First-principles data

Within r2SCAN+rVV10, the band of the bend of NH bonded to C and Hf (mixed with the rock of CH3 bonded to N; the higher in wavenumber of 2 such; one mode per cell) at the reacting site after the step O-HfCl3* + MeNH2 → O-HfCl2(NHMe)* + HCl (earlier: HfCl4 binds at O-H and loses Cl as HCl) on hydroxylated α-cristobalite SiO2(101) (single silanols, 4.9 OH/nm²) (1.6 nm² supercell) (remark: not checked against measurements; the product may have lower forms) is found to have an absolute IR intensity A per cell (E-field perpendicular to the surface) of 0.3 km/mol.

a shorted capacitor of polar (Pca21) Hf0.5Zr0.5O2 (001) between W(110) electrodes (8 cation planes thick, ordered alloy, bcc W strained to fit the film, abrupt single-domain model, polarization counted from cubic fluorite, with Pt in place of the metal of the electrode's first plane at its top interface, polarized away from the top interface, planes counted from the interface that the polarization points away from) was studied in r2SCAN+rVV10 (remark: not checked against measurements; an electrode reconstructed), where its average Bader charge of the cations in cation plane 1 equals 2.61 e, its average Bader charge of the cations in cation plane 2 equals 2.67 e, its average Bader charge of the cations in cation plane 3 equals 2.67 e, its average Bader charge of the cations in cation plane 4 equals 2.67 e, its average Bader charge of the cations in cation plane 5 equals 2.67 e and its average Bader charge of the cations in cation plane 6 equals 2.67 e.

An O atom (bonded to 3 In; 3.34 Å from the defect) at an O vacancy (charge +2; the missing O was bonded to 2 In and 1 Ga; nearest metals Ga at 2.1 Å, In at 2.2 Å, In at 2.3 Å, In at 3.1 Å and Zn at 3.4 Å) in a-In–Ga–Zn–O with cation ratio In:Ga:Zn = 3:1:1 was studied in DFT (r2SCAN) (remark: not checked against measurements; a learned potential made the glass; without the cell's charged background, about 0.2 eV higher per unit of positive charge; with the core hole its sign may differ), where its initial-state ΔBE(O 1s) vs. the O mean in the defect-free film equals 0.35 eV and its ΔEB(O 1s, initial state) with respect to the same site in the defect-free cell equals 0.25 eV.

An O atom (bonded to 2 Ga and 1 Zn; 3.31 Å from the defect) at an O vacancy holding one H (charge +1; as H on metal; the missing O was bonded to 3 Ga; nearest metals Ga at 1.8 Å, Ga at 1.8 Å, Ga at 2.0 Å, Zn at 2.9 Å and Ga at 3.0 Å) in a-GaZnO (Ga:Zn = 5:1) was studied in DFT (r2SCAN) (remark: not checked against measurements; a learned potential made the glass; without the cell's charged background, about 0.2 eV higher per unit of positive charge; with the core hole its sign may differ), where its initial-state ΔBE(O 1s) vs. the O mean in the defect-free film equals -0.25 eV and its ΔEB(O 1s, initial state) with respect to the same site in the defect-free cell equals -0.06 eV.

Within DFT-PBEsol, the band of the rock of CH3 bonded to C (mixed with the bend of CH bonded to two C and N; C-C stretch of CH3 bonded to C; the 2nd highest in wavenumber of 8 such; 4 modes per cell) at the reacting site after the step SiH3(NiPr2) → SiH3* + NiPr2* on bare Mo(110) (1.1 nm² cell) (remark: such values missed their lab check in r2SCAN+rVV10; the product may have lower forms) is found to have an intensity-weighted band center in the harmonic approximation of 1072 cm-1.

C on O's site next to a vacancy of O in monoclinic HfO2 in P21/c (on the O site with 4 Hf neighbours at a mean 2.20 Å and the O site with 3 Hf neighbours at a mean 2.08 Å, net spin 1 μB at charge +3 and 0 μB at charge +2, in a metastable form at charge +3) was studied in hybrid DFT (HSE06) (remark: it has rearranged away from the named sites; one charge is never the lowest (negative U); such values missed their lab check), where its Franck–Condon relaxation energy in charge state +3 after a vertical transition from charge state +2 equals 1.03 eV, its Huang–Rhys factor in charge state +3, starting from the geometry of charge state +2 equals 36, its effective phonon energy ħΩ in charge state +3, along the +3/+2 configuration coordinate equals 23 meV, its Franck–Condon relaxation energy in charge state +2 after a vertical transition from charge state +3 equals 1.04 eV, its Huang–Rhys factor in charge state +2, starting from the geometry of charge state +3 equals 35 and its effective phonon energy ħΩ in charge state +2, along the +3/+2 configuration coordinate equals 24 meV.

Within RPBE on PBEsol geometries, Ir on W's site at the 1/2⟨111⟩ 71° mixed dislocation in cubic W (tungsten) in Im-3m (1/2⟨111⟩(110) slip system, dislocation line along ⟨111⟩, one defect every 8.2 Å along the dislocation) (remark: the same calculation in r2SCAN missed its lab check) is found to have a dislocation binding energy Eb (Eb > 0 means attraction) of 1.22 eV.

Within rev-vdW-DF2, the band of the antisymmetric Ga-N stretch of N bonded to three Ga and Si (the higher in wavenumber of 2 such; one mode per cell) at the reacting site after the step SiMe3(NMe2) → SiMe3* + NMe2* on bare GaN(10-10) (1.0 nm² cell) (remark: the product may have lower forms) is found to have a mean length of the bonds involved in the stretch of 1.988 Å.

the ligand redistribution MoI4(g) + SiCl4(g) → MoClI3(g) + SiCl3I(g) was studied in ωB97X-D3(BJ), where its R_Mo–I (reacting bond in reactant 1) equals 2.53 Å, its first-reactant Mayer bond order for the Mo–I bond that undergoes reaction equals 1.28, its Hirshfeld partial charge on the Mo atom of the first reactant equals 0.34 e, its r(Si-Cl) for the reacting bond of reactant 2 equals 2.02 Å, its Si-Cl Mayer BO (reacting bond, reactant 2) equals 1.25 and its silicon partial charge in reactant 2 (Hirshfeld scheme) equals 0.34 e.

Within HSE06//r2SCAN+rVV10, a single Pt adatom on single-layer WSe2 with its in-plane lattice constant expanded by 3% in both directions (remark: the same calculation in r2SCAN+rVV10 missed its lab check on barriers) is found to have an adatom migration barrier for hopping in the most favourable direction of 0.735 eV.

Bi_Y in cubic yttrium oxide in Ia-3 (charge -3, spin 1/2, on the Y site with 6 O at a mean 2.28 Å, about C1 symmetry, nucleus: O with 3 Y at 2.13 to 2.37 Å and 1 Bi at 2.41 Å, 2.41 Å from the atom with the most spin) was studied in hybrid DFT (HSE06) (remark: this charge is never the stable one), where its principal component of A(¹⁷O) with the smallest absolute value equals -11.1 MHz, its principal component of A(¹⁷O) with the second-largest magnitude equals -12.0 MHz, its ¹⁷O principal hyperfine coupling constant (largest in magnitude) equals -40.5 MHz and its core-polarization contribution to the ¹⁷O isotropic hyperfine coupling constant equals 7.44 MHz.

Within hybrid DFT (HSE06), a Ge dangling bond (backed by two Ge and one O) near the interface of HfO2 on Ge(001) (0.4 Å into the Ge from interface 2, the lower (001) face of Ge against HfO2, total charge 0, reaction: Ge-H + H′2 → Ge-H′ + HH′) (remark: one path at one site in one model; an end point may not be fully relaxed; the climb out of an intermediate well exceeds this barrier; more than one step, with one saddle converged; not checked against measurements) is found to have an energy of the transition state relative to the final state of 0.54 eV.

Within LAK on r2SCAN geometries, an O atom (bonded to 2 In and 1 Ga; 2.87 Å from the defect) at an O vacancy holding two H (charge 0; as two H on metals; the missing O was bonded to 4 In; nearest metals In at 2.1 Å, In at 2.2 Å, In at 2.3 Å, In at 2.4 Å and Ga at 3.2 Å) in a-In–Ga–Zn–O with cation ratio In:Ga:Zn = 4:1:1 (remark: such values missed their lab check; a learned potential made the glass) is found to have an oxygen-17 quadrupolar coupling C_Q of 5.36 MHz.

Si_La in A-lanthanum oxide (total magnetic moment 0 μB for q = +1 and 1 μB for q = 0) was studied in hybrid DFT (HSE06) (remark: one charge is never the lowest (negative U); depends on the cell's size), where its (+/0) charge transition level above the VBM equals 4.74 eV and its (+/0) charge transition level below the CBM equals 0.50 eV.

a free-standing (001) film of 6 cation layers cut from polar orthorhombic (Pca21) Hf0.5Zr0.5O2 (polar axis c, Hf and Zr in alternate planes, 1×2 cell, with 2 × (OH⁻ added on the positive face and H⁺ added on the negative face), doped with 1 Zn for Hf and 1 O vacancy per 53 Å² cell, dopants in the middle layers) was studied in LDA on r2SCAN+rVV10 geometries (remark: not checked against measurements; the doped film is only metastable; includes a rearrangement of a face), where its ΔE_sol for host + wurtzite ZnO → doped host + monoclinic HfO2 equals 1.308 eV per Zn.

Within DFT (r2SCAN), an O atom (bonded to 1 Ga and 2 Zn; 3.50 Å from the defect) at an O vacancy (charge 0; the missing O was bonded to 1 Ga and 3 Zn; nearest metals Zn at 1.7 Å, Zn at 1.8 Å, Zn at 1.9 Å, Ga at 3.0 Å and Zn at 3.2 Å) in amorphous Ga-Zn oxide (Ga:Zn = 1:2) (remark: such values missed their lab check; a learned potential made the glass; includes a lasting rearrangement of the glass; the sign means little, as η is near 1) is found to have an oxygen-17 quadrupolar coupling C_Q of 3.65 MHz and an electric field gradient asymmetry parameter of 0.97.

The Sc_Hf–N_O complex in HfZrO4 (HZO) in Pc (polar orthorhombic phase, Hf and Zr in alternate (001) planes, charge +3, spin 1/2, on the O site with 2 Hf and 1 Zr at a mean 2.11 Å, about C1 symmetry, nucleus: N with 2 O at 1.34 to 1.35 Å, 1 Sc at 2.29 Å and 1 Hf at 2.30 Å, part of the defect and with the most spin) was studied in r2SCAN on HSE06 geometries (remark: in a test radical the isotropic part was over 25% off the all-electron value), where its ¹⁴N Fermi contact hyperfine constant equals 45.3 MHz and its axial part b of the ¹⁴N hyperfine interaction (A∥ = a_iso + 2b) equals 34.6 MHz.

An In atom (bonded to 6 O; 3.56 Å from the defect) at an O vacancy holding two H (charge +2; as one H on metal and a hydroxyl; the missing O was bonded to 3 In; nearest metals In at 2.0 Å, In at 2.1 Å, In at 2.3 Å, Zn at 3.4 Å and In at 3.6 Å) in a-InZnO (In:Zn = 5:1) was studied in DFT (r2SCAN) (remark: such values missed their lab check, which had only other elements; a learned potential made the glass), where its ¹¹⁵In quadrupole coupling C_Q (eQV_zz/h) equals -283 MHz and its electric field gradient asymmetry parameter equals 0.86.

Within DFT-PBEsol, W_Al in zinc-blende aluminum antimonide (defect charge +1, spin magnetic moment 2 μB) is found to have a W–Sb distance to the 4 nearest Sb neighbors of 2.64 Å and a force constant k of the W–Sb stretch (4 nearest Sb atoms) of 8.5 eV/Å².

4H-SiC (P63mc) at a substitutional Bi doping level of 3.8×10²⁰/cm³ (0.781% of Si lattice sites) (neutral dopant in a periodic supercell, quasi-cubic site with 4 C neighbors, undoped r2SCAN lattice parameters, 3m site symmetry, without SOC) was studied in TASK on r2SCAN geometries (remark: not checked against measurements; another form is close in energy, and other methods may prefer it), where its mean energy of the minority-spin Bi s level in the conduction band (above the valence band edge) equals 2.99 eV, its bottom of the minority-spin Bi s level in the conduction band (above the valence band edge) equals 2.72 eV, its top of the minority-spin Bi s level in the conduction band (above the valence band edge) equals 3.14 eV, its filling of the minority-spin Bi s level in the conduction band equals 5 % and its share on Bi of the minority-spin Bi s level in the conduction band equals 28 %.

gaseous AsH(OiPr)2 (name: diisopropoxyarsine) was studied in G0W0@ωB97X-D3(BJ)//ωB97X-D3(BJ), where its ionization energy of occupied level 1, counted from the highest, degenerate levels grouped equals 9.7 eV, its ionization energy of occupied level 2, counted from the highest, degenerate levels grouped equals 10.2 eV, its ionization energy of occupied level 3, counted from the highest, degenerate levels grouped equals 10.4 eV, its ionization energy of occupied level 4, counted from the highest, degenerate levels grouped equals 11.2 eV, its ionization energy of occupied level 5, counted from the highest, degenerate levels grouped equals 11.9 eV and its ionization energy of occupied level 6, counted from the highest, degenerate levels grouped equals 12.8 eV.

Within hybrid DFT (HSE06), a Ge vacancy near the interface of SiO2 on Si0.75Ge0.25(110) strained to Si (4.8 Å into the Si0.75Ge0.25 from interface 1, at a site bonded to 1 Ge + 3 Si) (remark: one site in one model; the carrier is trapped on other atoms nearby) is found to have a total spin magnetic moment (q = -1) of 1 μB, a closest Si–Si distance across the vacancy at charge -1 of 2.44 Å and a largest atomic Hirshfeld spin population, on Ge, charge state -1 of 0.39 μB.

the reaction CHC(O)CCHO* + O* → CC(O)CCHO* + OH* on the Ir(100) surface was studied in harmonic transition-state theory on r2SCAN+rVV10//rev-vdW-DF2 (remark: the same calculation in rev-vdW-DF2 missed its lab check on barriers; a lower minimum lies just before the saddle), where its log10 of the forward rate constant in s⁻¹ at 200 °C, per site at unit coverages equals 6.2, its log10 of the forward rate constant in s⁻¹ at 300 °C, per site at unit coverages equals 7.4 and its log10 of the forward rate constant in s⁻¹ at 400 °C, per site at unit coverages equals 8.2.

Within DFT (r2SCAN), Mn_Sc substitutional defect at the coincidence-site interface of Al3Sc(111) and TiN(111), the latter N-terminated (1 solute per 0.87 nm², 1:4 surface unit cell match, twist angle 0°, TiN strain -3.4% and -3.4%) (remark: not checked against measurements; an idealized interface, with no sites tried inside the TiN) is found to have a minimum segregation energy over all sites, relative to a substitutional site in bulk Al3Sc (negative if bound) of -0.28 eV.